Calculated properties

According to optB88-vdW//rev-vdW-DF2, Hf(CH3O)(MeCp)2(CH3) adsorbed on Si-terminated HfSi(210) (axes b < c < a) (remark: the same calculation in rev-vdW-DF2 missed its lab check on binding energies) has a ΔG_ads (harmonic approximation, 200 °C, 10 Pa) of -0.30 eV, a ΔG_ads (harmonic approximation, 300 °C, 10 Pa) of 0.05 eV and a ΔG_ads (harmonic approximation, 400 °C, 10 Pa) of 0.40 eV. According to optB88-vdW//rev-vdW-DF2, N2 adsorbed on Rh(100) (remark: the same calculation in rev-vdW-DF2 missed its lab check on binding energies) has a ΔG_ads (harmonic approximation, 200 °C, 10 Pa) of 0.55 eV, a ΔG_ads (harmonic approximation, 300 °C, 10 Pa) of 0.80 eV and a ΔG_ads (harmonic approximation, 400 °C, 10 Pa) of 1.05 eV. At the r2SCAN+rVV10//rev-vdW-DF2 level, Cu(iPr-amd) adsorbed on Al/Cu-terminated θ-CuAl2(101) (iPr-amd: N,N'-diisopropylacetamidinate) (remark: the same calculation in rev-vdW-DF2 missed its lab check on binding energies) shows a ΔG_ads (harmonic approximation, 200 °C, 10 Pa) of -3.50 eV, a ΔG_ads (harmonic approximation, 300 °C, 10 Pa) of -3.17 eV and a ΔG_ads (harmonic approximation, 400 °C, 10 Pa) of -2.85 eV. According to rev-vdW-DF2, the N,N'-dimethylacetamidinate complex Al(Me-amd)(C2H5)2 adsorbed on the Al-terminated (100) surface of NiAl (Me-amd: N,N'-dimethylacetamidinate) (remark: this method missed its lab check on binding energies; a bond is so stretched that an adsorbate may be little more than its pieces) has a ΔG_ads (harmonic approximation, 200 °C, 10 Pa) of -1.43 eV, a ΔG_ads (harmonic approximation, 300 °C, 10 Pa) of -1.05 eV and a ΔG_ads (harmonic approximation, 400 °C, 10 Pa) of -0.67 eV. At the optB88-vdW//rev-vdW-DF2 level, CH3CHNH on the (111) surface of platinum (remark: the same calculation in rev-vdW-DF2 missed its lab check on binding energies) shows a ΔG_ads (harmonic approximation, 200 °C, 10 Pa) of 0.00 eV, a ΔG_ads (harmonic approximation, 300 °C, 10 Pa) of 0.28 eV and a ΔG_ads (harmonic approximation, 400 °C, 10 Pa) of 0.57 eV. At the optB88-vdW//rev-vdW-DF2 level, CH3CH(CH3)CH3(ads) on Ni2Al3(10-11) with Al termination (remark: the same calculation in rev-vdW-DF2 missed its lab check on binding energies) shows a ΔG_ads (harmonic approximation, 200 °C, 10 Pa) of 0.61 eV, a ΔG_ads (harmonic approximation, 300 °C, 10 Pa) of 0.83 eV and a ΔG_ads (harmonic approximation, 400 °C, 10 Pa) of 1.04 eV. According to RPBE//rev-vdW-DF2, CH3N(CH3)CH2C(CH3)O on Al/Cu-terminated η2-CuAl(001) (axis setting b < c < a) (remark: the same calculation in rev-vdW-DF2 missed its lab check on binding energies) has a ΔG_ads (harmonic approximation, 200 °C, 10 Pa) of 0.32 eV, a ΔG_ads (harmonic approximation, 300 °C, 10 Pa) of 0.65 eV and a ΔG_ads (harmonic approximation, 400 °C, 10 Pa) of 0.97 eV.